With ωB97M-V//PBE0-D3(BJ) in PySCF, we obtain for the gas-phase reaction InMe2(OSiH3) → InMe(OSiH3) + Me (remark: not checked against measurements) a BDE at 298 K of 265.4 kJ/mol.